{"compound": "LiMgRh2Zn2", "space_group": "#1", "method": "PET-MAD-S 1.6 (machine-learned potential)", "transverse speed of sound in a polycrystal [km/s]": 2.478, "elastic Debye temperature [K]": 344.0}